First-principles data

According to PW91, IrMo4Pt3 (Pmm2) has a density of electronic states g(E) within roughly 0.2 eV on either side of the Fermi level of 0.597 states/eV per atom.
At the LDA level, Cu2NiSn (Cmcm) (under biaxial strain of +1% in the (001) plane) shows a density of electronic states g(E) within roughly 0.2 eV on either side of the Fermi level of 0.434 states/eV per atom, a ΔE vs. the undeformed cell of 1.622 meV/atom and a mean in-plane normal stress in the tension-positive convention of 2.123 GPa.
According to LDA, LaAg2In (Fm-3m) (+1.5% biaxial strain in the (110) plane) has a density of electronic states g(E) within roughly 0.2 eV on either side of the Fermi level of 0.435 states/eV per atom and a ⟨vF⟩ of 5.866 10⁵ m/s.
At the PBEsol level, AuB2LiSi2 (P-3m1) shows a density of electronic states g(E) within roughly 0.2 eV on either side of the Fermi level of 0.158 states/eV per atom.